orthorhombic Cs2Cu2GeSe4 [Ibam, no. 72] / HSE / calculated minimum direct band gap: 2.18 eV / mass per unit volume: 5.12 g cm⁻³ / decomposition energy ΔEd (compound minus competing phases): 13 meV/atom
trigonal K2TeSe [P31m, no. 157] / HSE06+D3 / calculated minimum direct band gap: 1.85 eV / calculated E_gap with SO coupling: 0.92 eV / mass per unit volume: 3.33 g cm⁻³ / decomposition energy ΔEd (compound minus competing phases): 39 meV/atom
monoclinic ZrSe2S [P21/m, no. 11] / HSE / calculated minimum direct band gap: 1.39 eV / calculated E_gap with SO coupling: 1.24 eV
BiZn4Sb7O16 [Pm] / HSE / calculated minimum direct band gap: 3.45 eV
orthorhombic Fe8Os5Ir3Al31 [Pmm2, no. 25] / HSE / calculated minimum direct band gap: 0.89 eV
BaAgP [P63/mmc] / HSE / calculated minimum direct band gap: 1.18 eV
orthorhombic MgSe [Cmcm, no. 63] / HSE / calculated minimum direct band gap: 2.66 eV [expt.: MgSe (zinc blende, F-43m): band gap = 4.05 eV (300 K)]
rhombohedral Rb3LiCl4 [R-3c, no. 167] / HSE / calculated minimum direct band gap: 6.15 eV
trigonal LiInP [P-3m1, no. 164] / HSE / calculated minimum direct band gap: 1.27 eV / calculated E_gap with SO coupling: 0.99 eV / mass per unit volume: 4.05 g cm⁻³ / decomposition energy ΔEd (compound minus competing phases): 10 meV/atom
tetragonal Hg4BeTe5 [I-4, no. 82] / HSE / calculated minimum direct band gap: 0.69 eV
tetragonal MgZn2As2 [P42/nmc, no. 137], spin polarization neglected / HSEsol / calculated minimum direct band gap: 0.92 eV / mass per unit volume: 4.84 g cm⁻³
triclinic Cs4TlZr7Ti4Nb7O42 [P1, no. 1] / r2SCANh / calculated minimum direct band gap: 4.64 eV / mass per unit volume: 4.31 g cm⁻³ / decomposition energy ΔEd (compound minus competing phases): 66 meV/atom
cubic LiZrIrSn [F-43m, no. 216] / r2SCANh / calculated minimum direct band gap: 2.73 eV / mass per unit volume: 10.17 g cm⁻³
rhombohedral Li2Sr2Ca2Ge2Te4Se3 [R-3m, no. 166] / HSE / calculated minimum direct band gap: 2.33 eV / calculated E_gap with SO coupling: 1.87 eV
rhombohedral Y3BiO6 [R-3, no. 148] / HSE / calculated minimum direct band gap: 3.86 eV / calculated E_gap with SO coupling: 3.41 eV / mass per unit volume: 6.15 g cm⁻³ / decomposition energy ΔEd (compound minus competing phases): 94 meV/atom
monoclinic PbSn2GeTe4 [Pm, no. 6] / HSE / calculated minimum direct band gap: 0.85 eV
Cs2MgCdAu2Te4 [C222] / r2SCANh / calculated minimum direct band gap: 3.24 eV / calculated E_gap with SO coupling: 2.72 eV / mass per unit volume: 5.87 g cm⁻³ / decomposition energy ΔEd (compound minus competing phases): 3 meV/atom
MnCrVO6 [P-421m] / HSEsol / calculated minimum direct band gap: 1.59 eV / mass per unit volume: 5.07 g cm⁻³ / decomposition energy ΔEd (compound minus competing phases): 56 meV/atom
tetragonal Cd2ZnAs2 [I41/acd, no. 142] / HSE / calculated minimum direct band gap: 0.42 eV
triclinic GaSO3Cl2F [P-1, no. 2] / HSE / calculated minimum direct band gap: 6.01 eV
hexagonal La3InSiTe7 [P63, no. 173] / HSE / calculated minimum direct band gap: 0.85 eV / calculated E_gap with SO coupling: 0.64 eV
rhombohedral Mg2Zn3Ti5O15 [R-3, no. 148] / r2SCAN+U / calculated minimum direct band gap: 3.70 eV
monoclinic BaScHfSbS6 [Pc, no. 7] / HSEsol / calculated minimum direct band gap: 2.24 eV / mass per unit volume: 4.74 g cm⁻³
monoclinic Li2Sr4(O2)5 [C2/m, no. 12] / r2SCANh / calculated minimum direct band gap: 4.58 eV / calculated E_gap with SO coupling: 4.58 eV / mass per unit volume: 4.30 g cm⁻³ / decomposition energy ΔEd (compound minus competing phases): 36 meV/atom